hydroxylated m-HfO2(001) slab with 7.6 bridge-bonded OH per nm² of surface, surface Hf atom (bonded to 6 O, and to O of the adsorbate; 1.1 Å below the adsorbate-free surface's top heavy atom) beside the adsorbed product of the step O-HfCl3* + H2O → O-HfCl2(OH)* + HCl (earlier: HfCl4 binds at O-H and loses Cl as HCl), surface coverage 0.95 nm⁻² by PBEsol ΔSCF on r2SCAN+rVV10 geometries (remark: its lab check passed, but had no case like this; the product may have lower forms; less sure for a transition metal in a compound) -> hafnium 4f7/2 core-electron binding energy shift (ΔCEBE) from the same level in the substrate 0.23 eV